Computed values

crystal; symmetry; system; functional; remark; result
monoclinic V3Si; C2; zinc-for-silicon substitution, 1 in every 8 substituted; DFT-PBEsol; -; DOS near EF (about ±0.4 eV) 0.939 states/eV per atom
tetragonal Zr2Si; I4/mcm; yttrium-for-zirconium substitution, 25% Y doping; DFT-HSE06; -; DOS near EF (about ±0.4 eV) 0.658 states/eV per atom
tetragonal MgIrGe; P4/nmm; -; HSE03; -; DOS near EF (about ±0.4 eV) 0.330 states/eV per atom
epsilon-Fe5Al8; -; -; WC; -; "DOS near EF (about ±0.4 eV) 0.540 states/eV per atom; DOS spin polarization near EF -48.92 %; largest single-site spin moment (m_max) 1.757 μ_B"
La5Pd2Au; I4/mcm; -; mBEEF; -; DOS near EF (about ±0.4 eV) 1.070 states/eV per atom
trigonal TaMo3S7Se; P3m1; -; GFN1-xTB (tight binding); doubtful: it relaxed to a cell whose proportions differ from the given one's by over 8%; DOS near EF (about ±0.4 eV) 0.215 states/eV per atom
tetragonal ordered MgIn0.8Ga0.2; P4/mmm; neutral gallium-site vacancy, calculated in a cell of 40 atoms; r2SCAN+D3(BJ)-ATM; -; DOS near EF (about ±0.4 eV) 0.382 states/eV per atom
tetragonal Ag6InSb; P4/mmm; -; r2SCAN+rVV10; -; DOS near EF (about ±0.4 eV) 0.263 states/eV per atom
HfNbMo2N4; P3m1; Ta substituting for Nb, 1 in 4; SOGGA; -; DOS near EF (about ±0.4 eV) 0.493 states/eV per atom
hexagonal CaNi3Si2; P6/mmm; neutral nickel-on-silicon antisite, calculated in a cell of 36 atoms; DFT-HSE06; -; DOS near EF (about ±0.4 eV) 0.395 states/eV per atom
rhombohedral Sc3ZrCo8; R3m; neutral scandium-site vacancy (next to 12 Co, 3 Sc and 1 Zr), calculated in a cell of 36 atoms; DFT-PBEsol; doubtful: the cells may be in different spin or electronic states, so their differences needn't come from the stated change; DOS near EF (about ±0.4 eV) 1.304 states/eV per atom
triclinic In6AsSb5; P-1; -; DFT-r2SCAN; -; DOS near EF (about ±0.4 eV) 0.525 states/eV per atom
YAuBi2; C2/m; neutral Bi vacancy (12-fold site), 32-atom cell; DFT-HSE06; -; DOS near EF (about ±0.4 eV) 0.318 states/eV per atom
B1 InP; -; tungsten-for-indium substitution, 6.25% W doping; DFT-HSE06; -; DOS near EF (about ±0.4 eV) 0.257 states/eV per atom
hexagonal MgNi2Te3; P6322; -; DFT (LDA); -; DOS near EF (about ±0.4 eV) 0.586 states/eV per atom
hexagonal Nb3S4; P63/m; tellurium-for-sulfur substitution (6-fold site), 1 in every 16 substituted; r2SCAN+D3(BJ)-ATM; -; DOS near EF (about ±0.4 eV) 0.413 states/eV per atom
tetragonal NiCu5Al2; P4/mmm; neutral nickel-on-copper antisite (next to 4 Al, 6 Cu and 2 Ni), calculated in a cell of 32 atoms; DFT-r2SCAN; -; DOS near EF (about ±0.4 eV) 0.381 states/eV per atom
Cs2AgPbCl6; I4/m; neutral Pb vacancy, 40-atom cell; DFT-r2SCAN; doubtful: the average over energy may be far from the value at the Fermi level itself, and can even change the other way; DOS near EF (about ±0.4 eV) 0.176 states/eV per atom
TaNb7; I4/mmm; neutral N interstitial, 32-atom cell; r2SCAN+rVV10+SOC; -; DOS near EF (about ±0.4 eV) 1.181 states/eV per atom
tetragonal Ba2MgAu4Si3; P-4m2; arsenic-for-silicon substitution (4-fold site), 1 in every 12 substituted; rev-vdW-DF2; -; DOS near EF (about ±0.4 eV) 0.424 states/eV per atom
orthorhombic MnB; Cmcm; -; DFT-HSE06; -; "DOS near EF (about ±0.4 eV) 0.265 states/eV per atom; DOS spin polarization near EF -23.13 %; largest single-site spin moment (m_max) 3.197 μ_B"
monoclinic CoNi4Cu3; P2/m; -; DFT-PBEsol; -; "DOS near EF (about ±0.4 eV) 1.235 states/eV per atom; DOS spin polarization near EF -46.98 %; largest single-site spin moment (m_max) 1.732 μ_B"
trigonal SrMg3Cu8; P3m1; -; DFT-HSE06; -; DOS near EF (about ±0.4 eV) 0.286 states/eV per atom
pyrite-type RuO2; -; silicon-for-ruthenium substitution, 1 in every 8 substituted; DFT-HSE06; -; DOS near EF (about ±0.4 eV) 0.318 states/eV per atom